Computed values

## S-for-Ge substitution at plane 3, site 6 (1 Ge + 3 Si coordination) in wide sample 1 of the a-Ti0.50(Si,Ge)0.50-on-Si0.5Ge0.5 contact
PET-MAD (a learned potential, unrelaxed) results
segregation energy from the bulk: -0.584 eV

## Se_i in the a-Ti0.50Si0.50 layer of a contact to Si (site 1, coordination 4 Ti + 5 Si, sample 14)
r²SCAN (VASP, relaxed) results
segregation energy from the bulk: -0.354 eV
shift of the electron barrier: 0.126 eV
volume added by the dopant: 20.7 Å³

## gallium dopant replacing silicon at site 4 of atomic plane 3 (coordinated by 4 Si) at the interface between silicon and amorphous Ti0.50Si0.50, sample 14
HSE06+SOC results
segregation energy from the bulk: -1.07 eV
shift of the electron barrier: 0.328 eV

## indium dopant replacing silicon at site 1 of atomic plane 3 (coordinated by 4 Si) at the interface between silicon and amorphous Ti0.33Si0.67, sample 2
PET-MAD (a learned potential, unrelaxed) results
segregation energy from the bulk: 0.188 eV

## Ga-for-Si substitution in layer 4 of a-Ti0.50(Si,Ge)0.50/Si0.5Ge0.5 interface sample 1 (site 1, NN: 2 Ge + 2 Si)
r²SCAN (VASP, relaxed, k points: 4) results
segregation energy from the bulk: -0.126 eV
shift of the electron barrier: 0.733 eV
volume added by the dopant: 1.62 Å³

## B substituting for Si in plane 3 (site 1, 4 Si neighbors) at the a-Ti0.50Si0.50/Si interface, wide sample 1
r²SCAN (VASP, relaxed) results
segregation energy from the bulk: -0.901 eV
shift of the electron barrier: 0.158 eV
volume added by the dopant: -10.0 Å³

## amorphous Ti0.50(Si,Ge)0.50 contact to Si0.5Ge0.5 with Ge replaced by Se at film site 2 (neighbouring atoms 3 Ti, 2 Ge and 1 Si, sample 23)
PET-MAD (a learned potential, unrelaxed) results
segregation energy from the bulk: -1.28 eV

## As-for-Si substitution in layer 1 of a-Ti0.50(Si,Ge)0.50/Si0.5Ge0.5 interface sample 11 (site 2, NN: 2 Ge + 2 Si)
r²SCAN (VASP, relaxed) results
segregation energy from the bulk: -0.694 eV
shift of the electron barrier: -0.499 eV
volume added by the dopant: 2.86 Å³